Formula; Space group; Functional; Superconducting temperature at other mu star (0.10) [K]; Superconducting temperature at other mu star (0.16) [K]
AlZr3O; Cmcm; r²SCAN; 1.0; 0.16